We ran PBE0-D3(BJ)//ωB97X-D3(BJ) on the gas-phase dissociative electron attachment e⁻ + ZrCl3(OiPr) → ZrCl3⁻ + OiPr (remark: not checked against measurements; a ground state's spin is unsure) and found that its thermochemical threshold energy at 0 K is 3.67 eV.